{"formula": "amorphous HfO2 with 6.7 OH groups/nm²", "case": "I atom (in I3Si; bonded to Si; one of 3 alike) of reacted SiI4 (split into I3Si (on O) and I (on Hf)), adsorption density 0.84 nm⁻²", "xc": "r²SCAN on r²SCAN+rVV10 geometries", "remark": "one small patch, and a learned potential made the glass; other products may be lower", "ground-state QTAIM charge of I [e]": -0.49, "Bader charge on I in the core-hole state, including the charge of the hole [e]": 0.07, "change in adsorbate Bader electron population from the ground state to the core-hole state (overestimates electron transfer)": 0.15, "spread of initial-state I 3d5/2 binding-energy shifts over like sites (maximum minus minimum) [eV]": 0.16}
{"formula": "RhSi", "sg": "Pnma", "case": "I_i center, lowest-energy site, I kicks out Si and occupies its site, I coordinated by 6 Rh and 4 Si, host Si displaced off-lattice", "xc": "r2SCAN meta-GGA", "partial charge on iodine from Bader analysis [e]": 0.18, "volume of the I atom's Bader basin [Å³]": 19.2}